We ran r²SCAN+rVV10 on HF-adsorbed β-Si3N4(0001) (1.3 HF per nm², starting termination 6.0 F and 6.0 NH per nm²) (1.50 nm² surface cell) (remark: a rebuilt layer, which a real surface needn't reach; from a provisional projection) and found that its mean F-Si ICOHP (added F bonded to 1 Si) is -8.82 eV and its mean F-Si bond order ICOBI (added F bonded to 1 Si) is 0.65.

We ran r²SCAN+rVV10 on Si(100)-(2×1) passivated with one H per dimer atom (two per dimer) at an adsorbed HF coverage of 5.1 per nm² (1.18 nm² surface cell) (remark: a rebuilt layer, which a real surface needn't reach; from a provisional projection) and found that its mean F-Si ICOHP (added F bonded to 1 Si) is -8.67 eV and its mean F-Si bond order ICOBI (added F bonded to 1 Si) is 0.68.